## WRu₃ [Imm2], -3% strain applied along the [001] axis
DFT (r2SCAN) results
longest Ru–X distance (X = first-shell neighbor): 2.779 Å
strain averaged over the two transverse directions: 0.873 %